Simulation summary

r2SCAN gives RhPt3Si8 in Pm-3m a calculated bandgap energy of 0.00 eV.
r2SCAN+rVV10 predicts that CuSb in Pmma has an atomic volume of 20.4 Å³/atom.
HSE06 predicts that CrZn15Ge16P32 in I-4 has an atomic volume of 20.2 Å³/atom.
r2SCAN gives the (001) face of Ni<sub>5</sub>B<sub>3</sub> in I4/mcm (ISPIN = 1) a work function of 5.27 eV.
r2SCAN+U gives CrTi2O6 in C2/m (remark: the magnetic order is undecided) a maximum on-site magnetic moment of 1.74 μ_B, a saturation magnetisation μ_0M_s of 0.24 T and a magnetic energy difference ΔE = E<sub>other</sub> − E<sub>FM</sub> (lowest-energy other order) of 0.0 meV per magnetic atom.
RPBE predicts that the (001) face of YNi<sub>9</sub>Zn<sub>2</sub> in P4/mbm has a RPBE adsorption energy of H of -0.38 eV.
r2SCAN predicts that Na3GdI2Br4 in P21/c has a ΔH<sub>f</sub> of -1.79 eV atom⁻¹.
r2SCAN gives Ag2HgS2SnTe2 in C2 a modulus of rigidity of 14 GPa and an E-modulus of 37 GPa.